[r²SCAN+rVV10] ZnTe in F-43m, Rh on Zn's site: distance from the Rh atom to its nearest neighbour, Te (charge 0) = 2.65 Å, displacement of the Rh atom from the lattice site (charge 0) = 0.07 Å, distance from the Rh atom to its nearest neighbour, Te (charge -1) = 2.61 Å, displacement of the Rh atom from the lattice site (charge -1) = 0.22 Å, distance from the Rh atom to its nearest neighbour, Te (charge -2) = 2.57 Å, displacement of the Rh atom from the lattice site (charge -2) = 0.10 Å
[r²SCAN+rVV10] monoclinic BiSbTe₃ in P2/m, rhodium incorporated on the bismuth sublattice (Rh_Bi), an ordered alloy: distance from the Rh atom to its nearest neighbour, Te (charge 0) = 2.70 Å, displacement of the Rh atom from the lattice site (charge 0) = 0.31 Å